Simulation summary

When C32H34N4O10 in P-1, no. 2 is calculated with hybrid DFT (HSE06), the calculated lowest direct bandgap is 1.82 eV and the calculated SOC-corrected band gap is 1.78 eV.
We ran hybrid DFT (HSE06) on tin(II) diphosphate in C2/c, no. 15 and found that its calculated lowest direct bandgap is 3.39 eV, its calculated SOC-corrected band gap is 3.34 eV and its calculated direct gap Eg,dir with spin-orbit coupling included is 3.34 eV.
We ran DFT (r2SCAN) on BaNbF6 in R-3m and found that its calculated lowest direct bandgap is 0.78 eV.
We ran hybrid DFT (HSE06) on Ca3VN3 in Cmcm and found that its calculated lowest direct bandgap is 1.89 eV and its calculated SOC-corrected band gap is 1.89 eV.
We ran hybrid DFT (HSE06) on V2OF5 in P1, no. 1 and found that its calculated lowest direct bandgap is 2.95 eV.
We ran hybrid DFT (HSE06) on Ba2ZnSbAs in P2_1/m, no. 11 and found that its calculated lowest direct bandgap is 0.84 eV, its calculated SOC-corrected band gap is 0.79 eV and its calculated direct gap Eg,dir with spin-orbit coupling included is 0.79 eV.
We ran hybrid DFT (HSE06) on Rb2BaPa2O7 in I4/mmm, no. 139 and found that its calculated lowest direct bandgap is 4.98 eV, its calculated SOC-corrected band gap is 4.54 eV and its calculated direct gap Eg,dir with spin-orbit coupling included is 4.54 eV.
When K3Sc2CrSe6 in C2/m is calculated with hybrid DFT (HSE06), the calculated lowest direct bandgap is 2.14 eV.
When Mn(H2SO4)2(HSO4)2 in P2_1/c, no. 14 is calculated with hybrid DFT (HSE06), the calculated lowest direct bandgap is 6.75 eV.
We ran hybrid DFT (HSE06) on CsSn2Cl5 in I4/mcm, no. 140 and found that its calculated lowest direct bandgap is 3.93 eV, its calculated SOC-corrected band gap is 3.78 eV and its calculated direct gap Eg,dir with spin-orbit coupling included is 3.88 eV.
When Rb2FePu3O12 in C2/m, no. 12 is calculated with hybrid DFT (HSE06), the calculated lowest direct bandgap is 2.16 eV.
We ran hybrid DFT (HSE06) on monoclinic iron(III) phosphate and found that its calculated lowest direct bandgap is 4.19 eV.
When BiCrPoO6 in P-31c, no. 163 is calculated with hybrid DFT (HSE06), the calculated lowest direct bandgap is 1.48 eV and the calculated SOC-corrected band gap is 1.44 eV.
When K3Gd(C2O4)3·3H2O in P-1 is calculated with hybrid DFT (HSE06), the calculated lowest direct bandgap is 4.94 eV.
When Sr3MoN4 in C2/c is calculated with hybrid DFT (HSE06), the calculated lowest direct bandgap is 3.01 eV and the calculated SOC-corrected band gap is 3.01 eV.
When Cs2NaRuOF5 in I4mm, no. 107 is calculated with hybrid DFT (HSE06), the calculated lowest direct bandgap is 3.36 eV.
When TeSe2O6 in P2_1/c, no. 14 is calculated with GW (G₀W₀@r2SCAN), the calculated lowest direct bandgap is 3.45 eV, the spectral weight of the quasiparticle peak at the VBM is 0.76, the Z_CBM is 0.80, the calculated SOC-corrected band gap is 3.19 eV and the calculated direct gap Eg,dir with spin-orbit coupling included is 3.32 eV.
When P5N5Br10 in P-1, no. 2 is calculated with hybrid DFT (HSE06), the calculated lowest direct bandgap is 4.63 eV and the calculated SOC-corrected band gap is 4.57 eV.
We ran hybrid DFT (HSE06) on KAgZrTe3 in P2_1/m, no. 11 and found that its calculated lowest direct bandgap is 0.66 eV, its calculated SOC-corrected band gap is 0.42 eV and its calculated direct gap Eg,dir with spin-orbit coupling included is 0.51 eV.
When LiAgBr2 in P-4m2 is calculated with hybrid DFT (HSE06), the calculated lowest direct bandgap is 3.68 eV and the calculated SOC-corrected band gap is 3.62 eV.
We ran hybrid DFT (HSE06) on LiMgPaS4 in Imma, no. 74 and found that its calculated lowest direct bandgap is 2.99 eV, its calculated SOC-corrected band gap is 2.79 eV and its calculated direct gap Eg,dir with spin-orbit coupling included is 2.79 eV.
We ran hybrid DFT (HSE06) on MgHgS2 in P3m1, no. 156 and found that its calculated lowest direct bandgap is 1.76 eV, its calculated SOC-corrected band gap is 1.73 eV and its calculated direct gap Eg,dir with spin-orbit coupling included is 1.73 eV.
We ran hybrid DFT (HSE06) on KZnScCl6 in P-31c, no. 163 and found that its calculated lowest direct bandgap is 5.33 eV and its calculated SOC-corrected band gap is 5.30 eV.
When Tl2GaPaCl8 in P2/m, no. 10 is calculated with hybrid DFT (HSE06), the calculated lowest direct bandgap is 1.97 eV, the calculated SOC-corrected band gap is 1.77 eV and the calculated direct gap Eg,dir with spin-orbit coupling included is 1.80 eV.